Calculated properties

When Sn substituting for B in In2BAs3 (space group P3m1) (under +3% of biaxial strain in the (0001) plane (on the ordered crystal's own axes), 1 in 4) is calculated with RPBE+D3 (remark: doubtful: the cells may differ in a second way, such as a distortion that only some of them made, so their differences needn't come from the stated change), the DOS near E$_{F}$ (about ±0.4 eV) is 0.122 states/eV per atom.
We ran PBE+D3(BJ) on the (110) facet of LiZn intermetallic (space group No. 221) (t$_{film}$ = 10.7 Å) and found that its workfunction is 3.54 eV.
When YVO4 (space group I41/amd) is calculated with PBE0, the theoretical band-gap energy is 5.24 eV. When it is measured, the band gap is 3.7 eV (host lattice of activated phosphor).
When a two-dimensional crystal of CuZnAsBr (space group No. 160) (number of layers: 1) is calculated with DFT (LDA) (remark: doubtful), the workfunction is 5.26 eV.
We ran PBE+D3(BJ) on a two-dimensional crystal of hafnium zirconium sulfide Hf$_{2}$ZrS$_{6}$ (space group No. 12) (number of layers: 1) and found that its theoretical smallest direct gap is 1.245 eV.
We ran DFT-PBE on the (11$\bar{2}$0) facet of ordered PbS$_{0.5}$Se$_{0.5}$ (space group No. 166) (t$_{film}$ = 4.2 Å) and found that its IP is 4.78 eV.
We ran HSE06@PBE on the (11$\bar{2}$0) facet of tin silicide SnSi$_{5}$ (space group No. 156) (H-capped slab of thickness 6.0 Å) and found that its theoretical smallest direct gap is 2.108 eV.
We ran PW91 on YMn₆Si₄Ge₂ (space group No. 191) and found that its net magnetization is 0.85 μB/atom.